Calculated properties

N on O's site with added H near the interface of amorphous Al2O3 on bixbyite In2O3(001) (2.5 Å into the bixbyite In2O3 from interface 1) was studied in r2SCAN (remark: one site in one model; the passivant doesn't stay bonded at the defect; includes a wider rearrangement of the stack; an unsure charge correction; its depth differs with its charge; the same calculation in HSE06 missed its lab check), where its charge-transition level (+5/0) above the valence band edge of bixbyite In2O3 equals 0.84 eV.